Formula; Space group; System; Method; Remark; Result; experimental value
Si(111) with one H on each top Si atom; -; "etch step (*Si)2SiCl2 + HCl(g) → (*Si)SiCl3 + *SiH (HCl breaking the Si-Si back bond; once the site has reacted with 1 HCl), 1.15 nm² cell"; transition-state theory on RPBE//r2SCAN+rVV10; r2SCAN+rVV10 missed its lab check on barriers; "log10 of the rate of passing over the activation barrier in s⁻¹ per available site, gas reactant at 1 Torr, 25 °C -31.0; log10 of the rate of passing over the activation barrier in s⁻¹ per available site, gas reactant at 1 Torr, 250 °C -16.5; log10 of the rate of passing over the activation barrier in s⁻¹ per available site, gas reactant at 1 Torr, 600 °C -8.6"; -
gas-phase electron-impact dissociative ionization e + ClO3F → ClO3⁺ + F + 2e; -; -; B2GP-PLYP-D3(BJ)//ωB97X-D3(BJ); not checked against measurements; thermodynamic threshold energy at 0 K 13.52 eV; -
4H-SiC; P63mc; O on C's site next to a vacancy of Si, on the hexagonal site of C and the quasi-cubic site of Si, net spin 1 μB at charge +1 and 2 μB at charge 0; hybrid DFT (HSE06); "may be a broken-symmetry spin state; such energies were too low in their lab check"; "vertical luminescence energy for conduction-band electron capture, initial defect charge +1 1.84 eV; vertical electron photoionization energy of the defect in charge state 0 2.37 eV; Eem for hole capture at q = 0 (vertical, if radiative) 0.77 eV; vertical photoionisation energy for hole release from charge state +1 1.30 eV"; -
Si3N4 (amorphous, surface NH2: 4.3 nm⁻², surface NH: 4.3 nm⁻²); -; etch step (*N)3SiF + HF(g) + H2O(g) → (*N)2SiF2 + *NH + H2O(g) (HF breaking the Si-N back bond, with H2O as the proton's relay), at the Si that starts bonded to F at 1.61, N at 1.74, N at 1.74 and N at 1.75 Å, whose 1.74 Å bond breaks, 1.16 nm² cell; rev-vdW-DF2//r2SCAN+rVV10; "r2SCAN+rVV10 missed its lab check on barriers; a lower path may exist; its edge-sharing tetrahedra may be unusually reactive; one patch of a glass that a learned potential made; one site of one small amorphous model; the surface is metastable, as it has a lower form"; "barrier height ΔE‡ above the adsorbed pre-reaction complex 1.88 eV; barrier height relative to the separated reactants 0.64 eV; reverse activation energy relative to the adsorbed products 2.31 eV"; -
a-HfO2 (6.7 OH/nm²); -; "reaction Hf(NMe2)4 → HfC8H24N4(H)* (in which the surface's O-H bond parts, with what it took from the surface in brackets; Hf(NMe2)4 = tetrakis(dimethylamido)hafnium) at a full inhibitor layer of chlorotrimethylsilane (bound by SiMe3Cl + H* → SiC3H9* + HCl; 2.5 per nm²), 1.19 nm² cell"; r2SCAN+rVV10; one patch of a glass that a learned potential made; "reacting N···H separation at the transition state 1.32 angstrom; reacting O···H separation at the transition state 1.21 angstrom"; -
wurtzite CdSe; P63mc; Li on Cd's site; DD-RSH-CAM; "spin-orbit coupling matters here, and is left out; this method missed its lab check"; "transition level (+/-) above Ev 0.38 eV; transition level (+/-) below Ec 1.72 eV"; -
clean (110)-oriented RuAl surface; -; "surface Al atom (bonded to 6 Ru and 2 Al, and to N and Ta of the adsorbate; 0.2 Å above the adsorbate-free surface's top heavy atom) beside reacted Ta(NMe2)5 (split into C8H24N4Ta (on Al and Ru), C2H5N (on Al and Ru) and H (on Ru)), coverage 1.00 per nm²"; PBEsol ΔSCF on r2SCAN+rVV10 geometries; "its lab check passed, but had no case like this; other products may be lower"; Al 2p3/2 core-level shift with respect to the substrate line 0.89 eV; -
Ru(cyclo[CH2CHCHCHCHCH]) adsorbed on Ru(0001) precovered with 9.8 O per nm²; -; 1.02 nm² cell; rev-vdW-DF2; "this method missed its lab check on clean surfaces; it binds differently on the clean surface"; change in E_ads with respect to the pristine surface (positive = less strongly bound) 0.42 eV; -
gas-phase reaction Hf(MeCp)2(CH3)2 + cyclo[NHSiH2NHSiH2] → Hf(cyclo[NSiH2NHSiH2])(MeCp)(CH3)2 + MeCpH; -; "second reactant: a molecular model of a silazane ring of two Si; surface modeled: silicon nitride; MeCpH: 1-methylcyclopentadiene"; transition-state theory with Eckart tunneling on ωB97M-V//ωB97X-D3(BJ); "not checked against measurements; a structure keeps a stray imaginary mode"; "log10 of the high-pressure-limit rate constant (cm³ molecule⁻¹ s⁻¹) at 100 °C -32.6; log10 of the high-pressure-limit rate constant (cm³ molecule⁻¹ s⁻¹) at 200 °C -29.1; log10 of the high-pressure-limit rate constant (cm³ molecule⁻¹ s⁻¹) at 300 °C -26.8; log10 of the high-pressure-limit rate constant (cm³ molecule⁻¹ s⁻¹) at 400 °C -25.1"; -
nickel monosilicide (NiSi); Pnma; (111) face, outer planes as cut: Ni/Si/Ni/Ni at depths of 0.0/0.2/1.0/1.2 Å, axes: 5.2 × 3.4 × 5.6 Å; optB88-vdW//rev-vdW-DF2; "not checked against measurements; the surface reconstructs far from this termination"; workfunction 4.95 eV; NiSi (Pnma): work function = 4.84 eV
tantalum trialuminide (Al3Ta); I4/mmm; native Ta interstitial, D022 structure; DFT (r2SCAN); "not checked against measurements; its lowest form is Ta on Al's site plus Al interstitial"; "saddle-point volume minus initial-state volume for a basal-plane jump 5.6 Å^3; Vineyard attempt frequency in the basal plane 7.9 THz; magnitude of the imaginary frequency at the saddle point for basal-plane migration 2.1 THz"; -
clean TiN (100) facet; -; p-toluidine adsorbed, 1.16 nm² cell; transition-state theory on rev-vdW-DF2//r2SCAN+rVV10; not checked against measurements; "Arrhenius activation energy Ea,des for desorption of the intact molecule, T = 250 °C 1.21 eV; 150 °C rate constant for desorption as the intact molecule, as log10(k/s⁻¹) 4.0; 250 °C rate constant for desorption as the intact molecule, as log10(k/s⁻¹) 6.8; 350 °C rate constant for desorption as the intact molecule, as log10(k/s⁻¹) 8.6; 450 °C rate constant for desorption as the intact molecule, as log10(k/s⁻¹) 9.9"; -
α-aluminum oxide; R-3c; complex formed by a N atom occupying an O lattice site and a N atom occupying an O lattice site, charge +1, spin 1/2, about C1 symmetry, nucleus: O with 4 Al at 1.85 to 2.00 Å, 2.68 Å from the atom with the most spin; hybrid DFT (HSE06); -; "¹⁷O A-tensor eigenvalue of smallest magnitude -4.74 MHz; principal component of A(¹⁷O) with the second-largest magnitude -4.75 MHz; principal component of A(¹⁷O) with the largest absolute value -17.3 MHz; core spin-polarisation contribution to A_iso(¹⁷O) 3.13 MHz"; -
amorphous oxide of In and Ga in the atomic ratio 2:1; -; "O atom (bonded to 3 In; to 4 In without the defect; 3.70 Å from the defect) at an O vacancy (charge 0; the missing O was bonded to 1 In and 2 Ga; nearest metals In at 1.7 Å, Ga at 1.8 Å, Ga at 2.5 Å, Ga at 3.3 Å and In at 3.4 Å)"; HSE06 on r2SCAN geometries; "such values missed their lab check; a learned potential made the glass; includes a lasting rearrangement of the glass"; ¹⁷O NMR quadrupolar coupling parameter C_Q 4.87 MHz; -
amorphous oxide of In and Ga in the atomic ratio 1:5; -; "O atom (bonded to 3 Ga; 2.65 Å from the defect) at an O vacancy (charge 0; the missing O was bonded to 3 Ga; nearest metals Ga at 1.5 Å, Ga at 1.8 Å, Ga at 2.1 Å, Ga at 3.2 Å and Ga at 3.5 Å)"; HSE06 on r2SCAN geometries; "such values missed their lab check; a learned potential made the glass"; ¹⁷O NMR quadrupolar coupling parameter C_Q 6.87 MHz; -
additional Cl atom in a-Ti42Si8N50; -; in one cell, at the most stable site, with nearby atoms Ti 2.44, Ti 2.55, Ti 2.62, Ti 2.75 Å away, without zero-point energy; PBEsol on rescaled r2SCAN geometries; "not checked against measurements; a site's energy may be too low, if the glass itself settled; a most stable site has a host atom moved to another place, and a lower one may have been missed; a learned potential made the glass"; solution energy per atom at the energetically most favourable site, relative to Cl2(g) -2.32 eV; -